Formula	Functional	Work per unit area to separate the interface into two free surfaces [J/m2]	Shortest interatomic distance across the interface [Å]	Interface dipole potential [eV]
NaBr(100)/TaRuSb(110)	r²SCAN+rVV10	0.520	2.85	-1.44